Calculated properties

Compound & Case & Functional & Remark & Result \\
\hline
reactant complex of the gas-phase ligand exchange Pt(MeCp)(CH3)3 + BCl3 → Pt(MeCp)(CH3)2Cl + BCl2CH3 & multiplicity = 1 & PBE0-D3(BJ)//ωB97X-D3(BJ) & not checked against measurements & H − H(separated reactants) at 298 K -56.6 kJ mol⁻¹ \\
InGaZnO4 (amorphous, low density, 5.24 g/cm³) & O atom (bonded to 1 In, 1 Ga and 1 Zn; 3.26 Å from the defect) at an O vacancy holding one H (charge +1; as H on metal; the missing O was bonded to 1 Ga and 2 Zn; nearest metals Ga at 1.9 Å, Zn at 2.1 Å, Zn at 2.2 Å, Zn at 3.0 Å and Ga at 3.0 Å) & DFT (r2SCAN) & such values missed their lab check; a learned potential made the glass; includes a lasting rearrangement of the glass & ¹⁷O C_Q 4.18 MHz; quadrupolar asymmetry parameter ηQ 0.33 \\
amorphous In-Ga-Zn-O (In:Ga:Zn = 2:1:3) & O atom (of a hydroxyl; neighbours Zn at 2.00 Å (which has 4 O), In at 2.14 Å (5 O), In at 2.15 Å (5 O); H at 0.980 Å; 0.98 Å from the defect) at an O vacancy holding two H (charge +2; as one H on metal and a hydroxyl; the missing O was bonded to 1 In and 3 Zn; nearest metals Zn at 1.7 Å, Zn at 2.2 Å, Zn at 2.2 Å, In at 2.5 Å and Zn at 3.0 Å) & LAK on r2SCAN geometries & such values missed their lab check; a learned potential made the glass & ¹⁷O C_Q -5.89 MHz; quadrupolar asymmetry parameter ηQ 0.11 \\
amorphous In-Ga-Zn-O (In:Ga:Zn = 10:1:1) & O atom (neighbours Zn at 2.00 Å (which has 4 O), In at 2.09 Å (4 O), In at 2.15 Å (4 O), In at 2.64 Å (6 O); 2.75 Å from the defect) at an O vacancy (charge +1; the missing O was bonded to 4 In; nearest metals In at 2.2 Å, In at 2.3 Å, In at 2.4 Å and In at 2.7 Å) & HSE06 on r2SCAN geometries & not checked against measurements; a learned potential made the glass; it may ionize in a larger cell; this form is never the stable one in HSE06 & A_iso(¹⁷O) -73.6 MHz; principal ¹⁷O hyperfine coupling constant of smallest magnitude -64.4 MHz; ¹⁷O hyperfine principal value (intermediate in magnitude) -65.7 MHz; ¹⁷O hyperfine principal value (largest in magnitude) -90.7 MHz \\
O vacancy near the interface of monoclinic HfO2(001) on amorphous SiO2 & m-HfO2, 2.5 Å from interface 1, 4×Hf coordination & hybrid DFT (HSE06) & one site in one model; a metastable level; this method missed its lab check & +1/0 trap level above the valence band edge of amorphous SiO2 4.01 eV; E_CBM(a-SiO2) − ε(+1/0) 3.46 eV \\
amorphous In-Ga-Zn-O (In:Ga:Zn = 1:1:4) & O atom (bonded to 1 In and 3 Zn; 2.80 Å from the defect) at an O vacancy holding two H (charge 0; as two H on metals; the missing O was bonded to 4 Zn; nearest metals Zn at 1.9 Å, Zn at 2.0 Å, Zn at 2.1 Å, Zn at 2.1 Å and Zn at 3.7 Å) & LAK on r2SCAN geometries & such values missed their lab check; a learned potential made the glass; includes a lasting rearrangement of the glass & ¹⁷O C_Q -1.37 MHz \\
gas-phase dissociative ionization e⁻ + Mo(SiMe3)F5 → Mo(SiMe3)F4⁺ (rearranged) + F + 2 e⁻ & - & PBE0-D3(BJ)//ωB97X-D3(BJ) & not checked against measurements; the neutral has a lower form & thermochemical reaction threshold ΔE(0 K) 10.38 eV \\
Sc-doped β-Ga2O3 (C2/m, 4.17% of Ga sites substituted, 1.6×10²¹ cm⁻³) & uncharged dopants in a regular array, each next to 6 oxygen atoms, r2SCAN lattice as before doping, mirror-only site symmetry, SOC ignored & DFT (r2SCAN) & not checked against measurements & VBM shift upon doping, with host-core alignment -0.018 eV; Bloch character retained by the valence band edge 99 %; VBM weight on Sc 0.1 %; ΔEC on doping (host-core aligned) 0.142 eV; fraction of spectral weight preserved at the conduction band edge 96 %; percentage contribution of scandium to the conduction band minimum (CBM) 0.7 % \\